Calculated properties

C (Fd-3m, no. 227), Mg_C-V_C complex, charge state -3, total spin 1/2, approximate point group Ci (-1)
functional: PBEsol on HSE06 geometries
remark: not a gapped ground state in this method
total carbon spin population: 0.97 electrons
total magnesium spin population: 0.03 electrons

InGaZnO4 (P2/m), Hf on In's site next to interstitial O, with its cations ordered, on the In site with 6 O neighbours at a mean 2.19 Å, net spin 1 μB at charge +2 and 0 μB at charge +1
functional: r²SCAN
remark: one charge would lose its carrier to a band; this method missed its lab check
double donor level (2+/+) above Ev: -0.36 eV
double donor level (2+/+) below Ec: 2.15 eV

GaAs(110), with one OH on each top Ga and one H on each top As, etch step *AsH + HI(g) → I (on 1 Ga) + *AsH-H (HI splitting its H-I bond), 1.35 nm² cell
functional: r2SCAN+rVV10
remark: the saddle covers only a later part of the step; the surface is metastable, as it has a lower form
r(As-H) at the TS, bond formed: 2.63 Å
I-H separation at the saddle point (bond broken in the reaction): 1.67 Å
ω_imag at the TS, lower bound on its absolute value: 218 cm-1

cluster of 6 Pd atoms on freestanding single-layer MoS₂ with one S vacancy per 16 top-layer S sites, lowest-energy structure lying parallel to the surface
functional: r2SCAN+rVV10
remark: the flat form isn't level
min. d(Pd–Pd), intracluster: 2.67 Å
shortest adsorbate–S(surface) distance: 2.23 Å
Bader net charge on the supported cluster (positive = electron-deficient): 0.29 e
net Hirshfeld spin moment of the cluster: 0.0 μ_B
E_adh, frozen free-cluster reference (positive = bound): 9.65 eV

amorphous In-Zn-O with In:Zn = 2:1, In atom (neighbours O at 2.10, 2.10 and 2.12 Å; H at 1.87 and 1.89 Å; nearest metal In at 3.15 Å; 1.7 Å from the defect) at an O vacancy holding two H (charge 0; as two H on metals; the missing O was bonded to 4 In; nearest metals In at 1.7 Å, In at 2.4 Å, In at 2.4 Å, In at 2.8 Å and Zn at 3.7 Å)
functional: HSE06 on r2SCAN geometries
remark: such values missed their lab check, which had only other elements; a learned potential made the glass; includes a lasting rearrangement of the glass
¹¹⁵In NMR quadrupolar coupling parameter C_Q: -116 MHz
quadrupolar asymmetry: 0.60

cubic SrTiO3 (Pm-3m) with Mo on 12.5% of the Ti sites (2.1×10²¹ cm⁻³), periodic array of neutral dopants, at the undoped r2SCAN lattice, no spin-orbit coupling
functional: LAK on r2SCAN geometries
remark: not checked against measurements; its carriers are neither clearly free nor bound
calculated mean energy of the majority-spin in-gap impurity band above the valence band maximum: 2.23 eV
calculated lower edge of the spin-up (majority) impurity band in the bandgap relative to EV: 1.75 eV
calculated upper edge of the majority-spin impurity band in the gap, measured from the valence band maximum: 2.47 eV
electron occupancy of the in-gap impurity band in the majority-spin channel: 67 %
Mo contribution to the majority-spin impurity band in the band gap: 61 %
weight of the majority-spin in-gap impurity band on the neighbors of Mo: 16 %

anatase TiO2 (I41/amd), Co on Ti's site, net spin 1 μB at charge 0 and 2 μB at charge -1, in a metastable form at charge -1
functional: HISS
remark: the same atoms are lower as another defect; a lower electronic state was found; such values missed their lab check
relaxation energy in charge state 0, from the equilibrium geometry of charge state -1: 1.09 eV
Huang–Rhys factor for lattice relaxation after the charge-state change -1 → 0, evaluated in charge state 0: 18
1D effective phonon energy ħΩ, charge 0, 0/-1 CCD: 54 meV
relaxation energy in charge state -1, from the equilibrium geometry of charge state 0: 1.13 eV
Huang–Rhys factor for lattice relaxation after the charge-state change 0 → -1, evaluated in charge state -1: 20
1D effective phonon energy ħΩ, charge -1, 0/-1 CCD: 52 meV

a shorted capacitor of wurtzite AlN (0001) on Pt(111) and under Ti-ended TiN(111), 8 cation planes thick, fcc Pt and rock-salt TiN strained to fit the film, abrupt single-domain model, polarized toward the top interface, planes counted from the interface that the polarization points away from
functional: r2SCAN+rVV10
remark: not checked against measurements; an electrode reconstructed
out-of-plane component of the cation–anion relative polar displacement for cation layer 1: 0.50 Å
out-of-plane component of the cation–anion relative polar displacement for cation layer 2: 0.57 Å
out-of-plane component of the cation–anion relative polar displacement for cation layer 3: 0.57 Å
out-of-plane component of the cation–anion relative polar displacement for cation layer 4: 0.57 Å
out-of-plane component of the cation–anion relative polar displacement for cation layer 5: 0.57 Å
out-of-plane component of the cation–anion relative polar displacement for cation layer 6: 0.57 Å

α-cristobalite SiO2(101) with 4.9 single silanols per nm², band of the antisymmetric deformation of CH3 bonded to Si (6 modes per cell) at the reacting site before the step O-SiMe3* + Al2Me6 → O-Al2Me5* + SiMe4 (earlier: SiMe3(NMe2) binds at O-H and loses NMe2 as HNMe2), 1.6 nm² cell
functional: r2SCAN+rVV10
remark: such values missed their lab check in r2SCAN+rVV10
intensity-weighted mean harmonic frequency: 1457 cm-1
harmonic freq. (deuterated, H → D): 1050 cm-1

diamond-cubic Ge (Fd-3m), In on Ge's site next to S on Ge's site, at the measured lattice, charge +1
functional: r²SCAN
remark: such values missed their lab check; one k-point can split like atoms by about 0.3 eV
Ge 2p ΔBE (initial state, defective minus perfect crystal, 3-atom average at 3.1 Å from the defect center): 1.01 eV
Ge 2p ΔBE (initial state, defective minus perfect crystal, 3-atom average at 3.2 Å from the defect center): -0.21 eV
Ge 2p ΔBE (initial state, defective minus perfect crystal, 5-atom average at 4.2 Å from the defect center): 0.31 eV
Ge 2p ΔBE (initial state, defective minus perfect crystal, 3-atom average at 5.0 Å from the defect center): 0.29 eV
Ge 2p ΔBE (initial state, defective minus perfect crystal, 3-atom average at 5.1 Å from the defect center): 0.09 eV

the reaction chd* → cyclo[CH2CHCHCHCHCH]* + H* on Mo(110) precovered with 10.7 CO per nm², 1.12 nm² cell, chd: 1,3-cyclohexadiene
functional: optB88-vdW//rev-vdW-DF2
remark: the same calculation in rev-vdW-DF2 missed its lab check on clean surfaces' barriers; any barrier to entering the layer is left out
saddle-point energy with respect to the gaseous reactant: 0.43 eV

diffusion of the pair of substitutional B and a vacancy on Si sites along the coincidence interface of Si-terminated NiSi2(111) with Ti-terminated TiN(111), matched at 7:12 surface cells, rotated by 10.9°, TiN strained by -2.8% and -2.8%
functional: PBEsol
remark: the same calculation in r2SCAN missed its lab check; an idealized interface; a path might leave an antisite behind
ΔEm ([-101]): 1.73 eV
ΔEm ([1-21]): 1.73 eV
minimum migration barrier over directions, relative to the bulk value: 0.31 eV
migration barrier in the easiest direction minus the bulk's, plus the segregation energy: -0.45 eV

aqueous-phase oxidation of the Ge-Ge bond of GeH(GeH₃)₂-GeH₃ (Ge cluster model) by H₂O₂ + HCl, 3 extra explicit H2O, preassociated etchant at 1 mol/L, concerted oxidation
functional: LC-ωPBE-D3(BJ)/SMD//B3LYP-D4
remark: this method missed its lab check; ωB97M-V's barriers for Ge and SiGe are far above those from measured etch rates
Gibbs free energy barrier at 25 °C (largest rise from the reactants or any preceding minimum): 179.0 kJ mol⁻¹
base-10 logarithm of the per-bond Eyring rate in s⁻¹ at 25 °C and a pre-associated etchant concentration of 1 mol L⁻¹: -18.6

amorphous Ga-Zn oxide (Ga:Zn = 5:1), Ga atom (bonded to 5 O; 3.54 Å from the defect) at an O vacancy holding one H (charge +1; as H on metal; the missing O was bonded to 2 Ga and 1 Zn; nearest metals Ga at 1.6 Å, Zn at 2.3 Å, Ga at 2.8 Å, Ga at 2.8 Å and Ga at 3.2 Å)
functional: r²SCAN
remark: such values missed their lab check; a learned potential made the glass
⁷¹Ga quadrupole coupling C_Q (eQV_zz/h): -16.7 MHz
quadrupolar asymmetry: 0.77

BN (F-43m), interstitial H, net spin 1 μB at charge 0 and 0 μB at charge -1, in a metastable form at charge 0
functional: DD-r2SCAN
remark: such values missed their lab check
relaxation energy in charge state 0, from the equilibrium geometry of charge state -1: 1.94 eV
Huang–Rhys factor for lattice relaxation after the charge-state change -1 → 0, evaluated in charge state 0: 17
1D effective phonon energy ħΩ, charge 0, 0/-1 CCD: 109 meV
relaxation energy in charge state -1, from the equilibrium geometry of charge state 0: 1.25 eV
Huang–Rhys factor for lattice relaxation after the charge-state change 0 → -1, evaluated in charge state -1: 12
1D effective phonon energy ħΩ, charge -1, 0/-1 CCD: 103 meV

bare β-Mo₂N-type tetragonal W₂N(001), ordered monolayer of the carboxylic acid C9H18O2 (R-COOH → RCOO* + ½ H2, R = octyl), molecular coverage 3.64 nm⁻², 2 per periodic cell
functional: rev-vdW-DF2
remark: this kind of calculation missed its lab check
SAM thickness (uncoated surface's top atom to molecules' top atom, H atoms excluded): 9.6 Å

SiH₃CH₃* → SiH₂CH₃* + H* over RuSi(110) in the CsCl structure type, Ru/Si-terminated, carrying 8.2 CH₃/nm², simulation cell of 0.97 nm² in the surface plane
functional: RPBE//rev-vdW-DF2
remark: not checked against measurements; the surface itself rearranges; the layer rearranges into a higher form than its reference, and a lower one may exist
reaction energy for separately adsorbed reactants and products: -0.06 eV

Cu2O (Pn-3m), N on O's site next to Zn on Cu's site, charge 0, C3v symmetry, atom: the defect's N, with 3 Cu and 1 Zn as neighbours
functional: r²SCAN
single-atom spring constant k_max along the stiffest direction with all other atoms clamped: 20.9 eV/Å²
intermediate principal value of the onsite force-constant tensor Φii (all other atoms clamped): 20.8 eV/Å²
on-site force constant along the softest direction (all other atoms fixed): 20.5 eV/Å²

monoclinic HfO2 (P21/c), Pb on Hf's site, charge +1, spin 1/2, about C1 symmetry, nucleus: Hf with 7 O at 2.04 to 2.22 Å, 2.17 Å from the atom with the most spin
functional: PBEsol on HSE06 geometries
spin density integrated over the atom's Voronoi cell: -0.009 electrons

clean (001)-oriented C54 TiSi₂ surface, O atom (bonded to C and Ti, and to Ti of the surface; one of 2 alike) of intact adsorbed Ti(OiPr)4, at a coverage of 0.64/nm²
functional: r2SCAN ΔSCF on r2SCAN+rVV10 geometries
remark: its lab check passed, but had no case like this; the thin slab distorts; the surface is metastable, as it has a lower form
O 1s core-level binding energy (CLBE, Fermi-level reference, aligned to one measured peak): 531.32 eV

polar orthorhombic Hf₀.₅Zr₀.₅O₂ (space group Pca2₁), εxx = εyy = +2% referred to the polar phase's (101) plane, this phase's own lowest-energy orientation, one SQS realization, Hf₁₆Zr₁₆O₆₄
functional: LDA
remark: not checked against measurements
energy above the polar Pca2_1 film: 0.0 meV per formula unit

clean (111) surface of iridium, C atom (bonded to 3 H and N; C-N 1.47 Å; one of 5 alike) of intact adsorbed Al(NMe2)3, at a coverage of 0.98/nm²
functional: PBEsol ΔSCF on r2SCAN+rVV10 geometries
remark: its lab check passed, but had no case like this
C 1s core-level binding energy (CLBE, Fermi-level reference, aligned to one measured peak): 284.91 eV

the gas-phase oxidative addition Rh(CH2CHCH2)(CO) + H2S → RhH(CH2CHCH2)(SH)(CO)
functional: transition-state theory with Eckart tunneling on PBE0-D3(BJ)//ωB97X-D3(BJ)
remark: the same calculation in ωB97M-V missed its lab check on rates; in ωB97M-V at 300 °C it's limited by collisions, so only an upper bound; part of the path wasn't followed, so the barrier may be higher; overstated, as the saddle lies below the reactants; may be far slower at low pressure
log₁₀ of the rate coefficient in cm³ molecule⁻¹ s⁻¹ at 100 °C in the high-pressure limit: -9.4
log₁₀ of the rate coefficient in cm³ molecule⁻¹ s⁻¹ at 200 °C in the high-pressure limit: -9.3
log₁₀ of the rate coefficient in cm³ molecule⁻¹ s⁻¹ at 300 °C in the high-pressure limit: -9.3
log₁₀ of the rate coefficient in cm³ molecule⁻¹ s⁻¹ at 400 °C in the high-pressure limit: -9.3

Nb at the [1-100](11-22) STGB in hcp Ru (tilt axis [1-100], boundary plane (11-22)), solute swapped for a Ru atom 2.3 Å from the plane of the boundary, one per 0.95 nm² of boundary area
functional: r²SCAN
remark: this method missed its lab check
energy of the segregated solute minus that of the solute on a substitutional site in bulk Ru: -0.12 eV

Cu (Fm-3m), cleavage through a sheet of Sc on Cu sites in the (100) plane, 3.92 Sc per nm² or 1 per 4 primitive cells of the plane, neutral cell, cut between atomic planes 1.79 Å apart, with Sc on the relaxed surface after cleaving
functional: r²SCAN
Bader charge on Sc: 1.50 e
d_min(Sc-Cu): 2.583 Å
height of scandium relative to the outermost substrate atom: 0.49 Å

α-quartz GeO₂ (P3₁21, no. 152), V_Ge, net spin moment: 1 μB for charge -3, 0 μB for charge -4
functional: r²SCAN
remark: one charge is never the lowest (negative U); an unsure charge correction; one vibration describes it poorly; from an extrapolated curve; such values missed their lab check
Huang–Rhys factor for lattice relaxation after the charge-state change -4 → -3, evaluated in charge state -3: 83

reactant complex for gas-phase abstraction from W(CH₃)₆ by atomic oxygen to give W(CH₂)(CH₃)₅ and OH, on the triplet surface
functional: ωB97M-V//ωB97X-D3(BJ)
remark: not checked against measurements
enthalpy relative to the separated reactants at 298 K: -4.1 kJ mol⁻¹

gas-phase protolysis Mo((CH3)3CN)2Cl2 + HCOOH → Mo((CH3)3CN)2(HCOO)Cl + HCl
functional: ωB97X-D3(BJ)
ΔSr(T = 298 K, P = 1 bar): -25.3 J/(mol K)
zero-point energy difference (products minus reactants): -11.1 kJ mol⁻¹

2H-WS₂ (P6₃/mmc, no. 194), Cl_S, net spin moment: 0 μB for charge +1, 1 μB for charge 0
functional: r2SCAN + one-dimensional multiphonon theory with HSE06 coupling
remark: such values missed their lab check badly, and real capture can be far faster
hole trapping cross-section at 300 K, direct multiphonon mechanism, trap charge 0 before capture: 1.9e-19 cm²

amorphous Al₂O₃ on single-layer MoS₂, O atom (bonded to 2 Al at 1.71 to 1.72 Å with an angle of 116°; 0.0 Å from the defect's centre; 1.1 Å into the amorphous Al2O3 from the interface) at an O dangling bond (backed by two Al) (charge -1; 1.1 Å into the amorphous Al2O3 from the interface) in a stack
functional: r2SCAN ΔSCF on HSE06+D3(BJ) geometries
remark: atoms' shifts narrowly missed their lab check; one small model of the interface; includes a wider rearrangement of the stack; not converged with the cell's size
O 1s core-level shift (CLS) referenced to the same atom in the defect-free cell: -2.84 eV

PtSSe/SnS₂ heterobilayer (top/bottom) in AbC/CaB stacking, upper layer Se-Pt-S bottom to top, sites labeled bottom to top, uppercase for anions and lowercase for cations, strained to the same lattice parameter
functional: optB86b-vdW
remark: not checked against measurements; sensitive to the choice of valence shells
ΔE_stack vs. AbC AbC: 87.12 meV per unit cell
interlayer distance between facing atomic planes: 3.710 Å

CHOH(ads) → COH(ads) + H(ads) on HfN(100) with mixed Hf/N termination
functional: harmonic transition-state theory on RPBE//rev-vdW-DF2
log10 k_fwd (s⁻¹) at 200 °C: -0.6
log10 k_fwd (s⁻¹) at 300 °C: 1.7
log10 k_fwd (s⁻¹) at 400 °C: 3.3
log10 of the reverse rate constant in s⁻¹ at 300 °C, per site at unit coverages: 5.2